First-principles data

yttrium scandium nitride (Y2Sc3N5) (C2/m, No. 12) / MACE-MPA-0+D3(BJ) (machine-learned potential) / lowest zone-centre optic mode frequency (negative when imaginary): 176.6 1/cm
CuAu-I ordered In0.5Ga0.5As (P-4m2, No. 115), (001) biaxial strain, ε = -1.5% / PBE (remark: without LO-TO splitting) / maximum zone-center phonon frequency (no LO-TO splitting): 231 1/cm
RbMgBO3 (P63/mmc, No. 194) / PBEsol / mass density: 4.036 g/cm³ / mean nearest-neighbour distance: 1.746 Å / lattice parameter a: 5.325 Å / c lattice constant: 5.648 Å / average nearest-neighbor distance at the 8-coordinate Rb site: 2.705 Å
double perovskite Cs2KAgF6 / PBE+D4 / heat of formation: -2.12 eV per atom